Formula  Space group  Method  Remark  AuGaGeSe4–AuAlGeSe4 mixing energy (I-4 endmembers as reference) [meV per atom]
GaAlAu2Ge2Se8  C2, #5  TM  doubtful: it includes the strain energy of another functional's geometry  0.189